{"formula": "monoclinic gallium oxide", "case": "Cd replacing Ga, charge +1, spin 1, on the Ga site with 6 O at a mean 2.00 Å, about Cs symmetry", "xc": "PBEsol on HSE06 geometries", "combined contribution of all cadmium atoms to the net spin magnetisation [electrons]": 0.21, "combined contribution of all gallium atoms to the net spin magnetisation [electrons]": -0.01, "combined contribution of all oxygen atoms to the net spin magnetisation [electrons]": 1.80}
{"formula": "wurtzite GaN", "sg": "P63mc", "case": "Cd on Ga's site next to Fe on Ga's site, charge 0, spin 2, about C1 symmetry", "xc": "DD-PBE0 on HSE06 geometries", "combined contribution of all cadmium atoms to the net spin magnetisation [electrons]": -0.01, "combined contribution of all iron atoms to the net spin magnetisation [electrons]": 3.66, "combined contribution of all gallium atoms to the net spin magnetisation [electrons]": 0.13, "combined contribution of all nitrogen atoms to the net spin magnetisation [electrons]": 0.22}